First-principles data

NH<sub>4</sub>NbO(C<sub>2</sub>O<sub>4</sub>)<sub>2</sub>·4H<sub>2</sub>O [P2<sub>1</sub>/m]; r2SCAN+rVV10; electron density-of-states effective mass 13 m_0; N<sub>c</sub> at 300 K 1.2e+21 cm⁻³; energy distance from the lowest conduction band to the next 0.00 eV; effective hole mass 8.6 m_0; effective hole mass for density of states calculations 12 m_0; effective density of states in the valence band at 300 K 1.1e+21 cm⁻³
LiCa<sub>2</sub>ScSe<sub>4</sub> [P2/m]; r²SCAN; electron density-of-states effective mass 0.90 m_0; N<sub>c</sub> at 300 K 2.2e+19 cm⁻³; energy distance from the lowest conduction band to the next 1.14 eV; effective hole mass 0.77 m_0; effective hole mass for density of states calculations 1.1 m_0; effective density of states in the valence band at 300 K 2.7e+19 cm⁻³